Simulation summary

(101) surface of α-cristobalite SiO2 with 4.9 Q³ silanols/nm², band of the antisymmetric Hf-Cl stretch of Cl bonded to Hf (one mode per cell) at the reacting site after the step Ta-O-H* + HfCl4 → Ta-O-HfCl3* + HCl (earlier: TaCl5 binds at O-H and loses Cl as HCl, then H2O replaces the grafted group's Cl with OH, releasing HCl (four times)), 1.6 nm² supercell by r²SCAN+rVV10 (remark: the product may have lower forms; less sure, as it couples to atoms that were held) → assigned motion's contribution to the vibrational band 53 %
dissociation of adsorbed Ir(CH2CHCH2)(CO)3 into adsorbed Ir(CH2CCH2)(CO)3 and H on O-precovered Ir(211) (7.7 O atoms per nm²), 1.82 nm² surface supercell by r²SCAN+rVV10//rev-vdW-DF2 (remark: the same calculation in rev-vdW-DF2 missed its lab check on clean surfaces' barriers; an adsorbed state may be short-lived; it may split as it lands; the barrier may be too high, as the path starts above the reactants' lowest state) → E_TS − E_IS, with the adsorbed reactant as initial state 0.66 eV
bare a-Al2O3, C atom (bonded to 2 H, O and C) of intact adsorbed EtOH, surface coverage 0.90 nm⁻² by HSE06 ΔSCF on r²SCAN+rVV10 geometries (remark: one small patch, and a learned potential made the glass; at best metastable, as a reacted form is lower) → C 1s binding energy (referenced to the vacuum level of the adsorbate-free surface, calibrated to one measured line) 293.37 eV
amorphous gallium-zinc oxide (2:1 Ga:Zn), O atom (neighbours Ga at 1.93 Å (which has 4 O), Ga at 2.01 Å (4 O), Zn at 2.10 Å (4 O), Zn at 2.12 Å (4 O); 2.54 Å from the defect) at an O vacancy (charge +2; the missing O was bonded to 2 Ga and 1 Zn; nearest metals Ga at 2.0 Å, Ga at 2.4 Å, Zn at 2.9 Å, Ga at 3.0 Å and Zn at 3.7 Å) by r²SCAN ΔSCF (remark: not checked against measurements; a learned potential made the glass; includes a lasting rearrangement of the glass; without the cell's charged background, about 0.2 eV higher per unit of positive charge) → core-electron binding energy shift ΔCEBE of O 1s from the O mean in the defect-free film 1.11 eV
second intermediate in the aqueous cleavage of the Si-N bond of Si(NH2)2-NH in the ring Si(NH2)2NH(SiH2NH)3 (a cluster model of silicon nitride) by F⁻, 3 further explicit waters, etchant at 1 mol/L, associative path; at this point: adduct by ωB97M-V/SMD//B3LYP-D4 → Si-N WBO (bond to leaving group) 0.71, IAO net charge q(Si) of the central atom 1.75 e, charge of the departing N atom in the intrinsic atomic orbital basis -1.18 e, Wiberg bond index (WBI) for the new Si-F bond 0.47
niobium metal (Nb) [No. 229], vacancy-mediated migration of scandium, occupying the Nb lattice site, associated with a missing Nb atom by PBEsol on r²SCAN geometries (remark: not checked against measurements) → migration barrier in all three dimensions 0.69 eV, highest saddle-point energy for solute jumps, relative to the most stable solute–vacancy pair 0.25 eV, binding energy of the solute–vacancy pair (positive values mean binding) 0.51 eV
reaction Co(tmeda)Cl2* → Co(CH3N(CH2)CH2CH2N(CH3)CH3)Cl2* + H* on Si-terminated CoSi2(111), tmeda: tetramethylethylenediamine by harmonic transition-state theory on optB88-vdW//rev-vdW-DF2 (remark: the same calculation in rev-vdW-DF2 missed its lab check on barriers; the barrier may be far too high, as the path may not begin at the reactant's lowest pose) → log₁₀ of the forward rate constant k_f (s⁻¹) at 200 °C 0.8, log₁₀ of the forward rate constant k_f (s⁻¹) at 300 °C 3.1, log₁₀ of the forward rate constant k_f (s⁻¹) at 400 °C 4.7
N2(ads) → 2 N(ads) on Pt(111) by RPBE//rev-vdW-DF2 → transition-state energy relative to the gas-phase reactant 3.64 eV
Si(100)-(2×1)-H with singly H-terminated dimer atoms, reaction Si-H* + Sb(OEt)3 → Si-Sb(OEt)2* + EtOH (ligand exchange on a hydrogen-ended surface), surface cell area 1.18 nm² by ωB97M-V//r²SCAN+rVV10 (remark: not checked against measurements; includes a rearrangement after desorption) → energy required to desorb the gaseous product -0.53 eV
ZrCp(NMe2)3 adsorbed on GaN(0001), with OH on three in four of the top Ga atoms and H2O on the rest, adsorbed without dissociation, 0.95/nm² by HSE06-D3//r²SCAN+rVV10 (remark: not checked against measurements; the slab has an unscreened polarization field; the surface is metastable, as it has a lower form) → adsorbate binding energy E_b (more negative = stronger binding) -0.87 eV
diamond (carbon), substitutional cadmium impurity, charge -1, spin 1/2, about C3v symmetry, nucleus: C with 3 C at 1.49 Å and 1 Cd at 1.94 Å, with the most spin by r²SCAN on HSE06 geometries (remark: in a test radical the isotropic part was over 25% off the all-electron value) → carbon-13 contact hyperfine coupling 94.7 MHz, ¹³C anisotropic hyperfine parameter b (A∥ = a + 2b) 56.1 MHz
non-crystalline HfO2 layer over a non-crystalline InGaZn4O7 underlayer, O atom (bonded to 3 Zn at 1.94 to 2.08 Å and 1 In at 2.21 Å; 4.9 Å from the defect's centre; 3.3 Å into the amorphous InGaZn4O7 from the interface) at an O vacancy with added N (charge +2; spin moment 1 μB; 0.6 Å into the amorphous HfO2 from the interface) in a stack by HSE06 ΔSCF (remark: atoms' shifts narrowly missed their lab check; one small model of the interface; the mean of any spin-split line; includes a wider rearrangement of the stack) → oxygen 1s binding energy minus its average over the interior of the amorphous InGaZn4O7 lacking the defect 0.34 eV
the reaction AlH2(iPr-amd)* → AlH(iPr-amd)* + H* on Co(0001), iPr-amd: N,N'-diisopropylacetamidinate by optB88-vdW//rev-vdW-DF2 (remark: this method puts whole depositions too far uphill) → reaction energy relative to isolated adsorbed species, without coadsorbate interactions 0.08 eV
amorphous phase of In-Ga-Zn-O with 3:2:1 cation stoichiometry, O atom (bonded to 1 In and 2 Ga; to 2 In and 2 Ga without the defect; 2.60 Å from the defect) at an O vacancy holding two H (charge 0; as two H on metals; the missing O was bonded to 1 In, 1 Ga and 1 Zn; nearest metals Ga at 1.8 Å, Zn at 1.9 Å, In at 2.2 Å, Ga at 3.2 Å and Ga at 3.5 Å) by HSE06 on r²SCAN geometries (remark: such values missed their lab check; a learned potential made the glass) → ¹⁷O quadrupolar coupling constant C_Q 4.43 MHz
HZO (HfZrO4) [No. 7], tantalum-on-hafnium substitution complexed with an aluminum-on-zirconium substitution, polar orthorhombic phase, alternating Hf/Zr (001) layers, charge state 0 by r2SCAN meta-GGA → QTAIM charge of a single O atom 2.8 Å away from the defect centre -1.32 e, QTAIM charge of a single O atom 3.2 Å away from the defect centre -1.31 e, QTAIM charge of a single O atom 3.3 Å away from the defect centre -1.39 e, QTAIM charge of a single O atom 3.7 Å away from the defect centre -1.41 e, net Bader charge of one oxygen atom located 3.9 Å from the center of the defect, for the lower-valued of 2 kinds of site there -1.38 e, partial charge q from Bader analysis of one O atom 3.9 Å away from the defect center, the higher in signed value of 2 types there -1.30 e
amorphous phase of In-Ga-Zn-O with 3:1:1 cation stoichiometry, O atom (bonded to 2 In and 1 Zn at 1.84 to 2.04 Å), undefected host, quenched structure no. 8 by r2SCAN meta-GGA (remark: such values missed their lab check; a learned potential made the glass) → ¹⁷O quadrupolar coupling constant C_Q 5.41 MHz, asymmetry η_Q of the quadrupole coupling tensor 0.10
aluminum antimonide (AlSb) [No. 216], Cd_Al at the Sb core of the 90° Shockley partial dislocation, Burgers vector 1/6⟨112⟩, line along ⟨110⟩, glide plane (111), core structure: glide set, with the double-period reconstruction, one defect per 17.5 Å of line by dielectric-dependent r²SCAN hybrid on r²SCAN geometries (remark: the same calculation in r2SCAN missed its lab check in Si; includes the potential of a charged line, which depends on the cell) → defect–dislocation interaction energy at defect charge q = -1, with attraction counted as positive 0.65 eV
F-terminated Ge(111) with one F per top-layer Ge atom, etch step (*Ge)2GeF2 + HCl(g) → (*Ge)GeClF2 + *GeH (HCl breaking the Ge-Ge back bond; once the site has reacted with 1 F2), surface unit cell of 1.25 nm² by transition-state theory on HSE06-D3(BJ)//r²SCAN+rVV10 (remark: r2SCAN+rVV10 missed its lab check on barriers; an adsorbed atom starts beneath the surface; other bonds change too) → log10 of the reaction rate per free site (s⁻¹) from the gas at 1 Torr and 25 °C -15.3, log10 of the reaction rate per free site (s⁻¹) from the gas at 1 Torr and 250 °C -7.2, log10 of the reaction rate per free site (s⁻¹) from the gas at 1 Torr and 600 °C -2.7, log10 k_ads→TS (s⁻¹) at 25 °C, adsorbed state as reactant -8.6, log10 k_ads→TS (s⁻¹) at 250 °C, adsorbed state as reactant 0.6
monoclinic hafnia [No. 14], niobium-on-hafnium substitution complexed with a barium-on-hafnium substitution, charge 0, spin 1/2, about C1 symmetry, nucleus: Nb with 7 O at 1.82 to 2.28 Å, part of the defect, 4.68 Å from the atom with the most spin by r²SCAN on HSE06 geometries (remark: transition-metal guests' couplings missed their lab check; this charge is never the stable one; in a test radical the isotropic part was over 25% off the all-electron value) → isotropic HFCC of niobium-93 -0.61 MHz, axial part (A∥ − A_iso)/2 of the niobium-93 hyperfine tensor 0.20 MHz
added oxygen atom in amorphous TiB2, in one cell, at the most stable site, with nearby atoms B 1.47, Ti 1.96, Ti 1.97, Ti 2.04 Å away, without zero-point energy by r2SCAN meta-GGA (remark: not checked against measurements; a learned potential made the glass) → solution energy per atom at the energetically most favourable site, relative to spin-triplet O2(g) -3.62 eV
NH3* → NH2* + H* on Ru(0001) at an hfac precoverage of 1.3 nm⁻², 1.59 nm² cell, hfac: hexafluoroacetylacetonate by optB88-vdW//rev-vdW-DF2 (remark: the same calculation in rev-vdW-DF2 missed its lab check on clean surfaces' barriers; any barrier to entering the layer is left out) → transition-state energy relative to the gas-phase reactant -0.07 eV
reaction Rh(Me-amd)(CO)2* → Rh(CO)2* + Me-amd* on Rh(111) precovered with 5.1 C2H5 per nm², 1.57 nm² cell, Me-amd: N,N'-dimethylacetamidinate by rev-vdW-DF2 (remark: this method missed its lab check on clean surfaces' barriers; any barrier to entering the layer is left out; no saddle, and the path may rise further) → highest energy on the proposed pathway, relative to the vapor-phase reactant -0.25 eV
uncovered (110) face of tungsten, Cl atom (in Cl3Si; bonded to Si) of the adsorbed product of the step SiCl4 → SiCl3* + Cl*, surface coverage 0.88 nm⁻² by r²SCAN ΔSCF on r²SCAN+rVV10 geometries (remark: not checked against measurements; the product may have lower forms) → Cl 2p3/2 BE shift, initial-state part (adsorbate-free surface WF added, reference: Cl bonded to Si in gas-phase SiCl4) -0.36 eV
B4 zinc(II) oxide, copper-on-zinc substitution complexed with an aluminum-on-zinc substitution, charge +1, spin 1/2, about Cs symmetry, nucleus: O with 1 Cu at 1.93 Å and 3 Zn at 1.97 to 1.99 Å, 1.93 Å from the atom with the most spin, mean of 2 alike by r²SCAN on HSE06 geometries (remark: in a test radical the isotropic part was over 25% off the all-electron value) → isotropic ¹⁷O hyperfine constant A_iso -19.0 MHz, ¹⁷O dipolar hyperfine coupling T (A∥ = a_iso + 2T) -13.0 MHz
amorphous In-Ga oxide (In:Ga = 1:5), Ga atom (bonded to 5 O; 3.69 Å from the defect) at interstitial H (charge -1; as H on metal; nearest metals Ga at 1.5 Å, Ga at 2.6 Å, Ga at 2.7 Å, In at 2.8 Å and Ga at 3.1 Å) by LAK on r²SCAN geometries (remark: such values missed their lab check; a learned potential made the glass; usually not the lowest form at this charge; includes a lasting rearrangement of the glass) → quadrupole interaction constant C_Q of the ⁷¹Ga nucleus -23.5 MHz
hydroxylated hexagonal La2O3(0001), with 10.0 OH per nm², surface O atom (bonded to 2 La, and to Zr of the adsorbate; 0.2 Å below the adsorbate-free surface's top heavy atom) beside the adsorbed product of the step O-Zr(NMe2)3* + H2O → O-Zr(NMe2)2(OH)* + HNMe2 (earlier: Zr(NMe2)4 binds at O-H and loses NMe2 as HNMe2), coverage 0.83 per nm² by r²SCAN ΔSCF on r²SCAN+rVV10 geometries (remark: its lab check passed, but had no case like this; one of several forms of this termination; the surface is metastable, as it has a lower form; the substrate's O line converged slowly; the product may have lower forms; a little less sure, as it converged slowly) → binding energy offset of the oxygen 1s photoemission peak from the substrate's own peak 0.34 eV, O 1s XPS shift due to final-state effects, measured from the substrate's own peak 0.25 eV
reaction of MoO2Br2 with PH3 to form MoO2(PH2)Br and HBr in the gas phase by ωB97X-D3(BJ) → H-Br distance (new bond, second product) 1.42 angstrom, MBO(H–Br) for the new bond in the second product 0.99
monoclinic zirconium dioxide [No. 14], palladium-on-zirconium substitution, total magnetization (μB): 2 for q = +2, 1 for q = +1, metastable minimum for q = +1 by HSE06 hybrid DFT (remark: the same atoms are lower as another defect; the host itself traps this carrier about as well) → (2+/+) level relative to the valence band maximum 0.43 eV, (2+/+) level's depth below the conduction band minimum 4.86 eV
the reaction AlH(N(CH3)2)* → Al(N(CH3)2)* + H* on Al-terminated Ni2Al3(10-11) by optB88-vdW//rev-vdW-DF2 (remark: the same calculation in rev-vdW-DF2 missed its lab check; an earlier saddle may be higher) → E_TS − E_IS, with the adsorbed reactant as initial state 0.54 eV
PZT 50/50 (Pb2ZrTiO6) [No. 160], platinum-on-zirconium substitution by r2SCAN meta-GGA → Pt–O nearest-neighbour bond length for charge +3 1.92 angstrom, magnitude of the Pt displacement from its lattice site for defect charge +3 0.23 angstrom, Pt–O nearest-neighbour bond length for charge +2 1.92 angstrom, magnitude of the Pt displacement from its lattice site for defect charge +2 0.22 angstrom, Pt–O nearest-neighbour bond length for charge +1 1.93 angstrom, magnitude of the Pt displacement from its lattice site for defect charge +1 0.22 angstrom
Mo adatom at a close-packed Ta(110) step by r²SCAN+rVV10 (remark: this method missed its lab check on barriers; the program warned about an electronic state; the slab's magnetism may be an artefact) → E_ES (exchange), descent saddle relative to terrace saddle -0.428 eV
insertion reaction RhCl3 + GeH2 → Rh(GeH2Cl)Cl2 in the gas phase by PBE0-D3(BJ)//ωB97X-D3(BJ) (remark: the same calculation in ωB97M-V missed its lab check on activation energies; a ground state's spin is unsure) → ΔH_TS (298 K, singlet, step 2 of 2, vs. separated reactants) -324.0 kJ/mol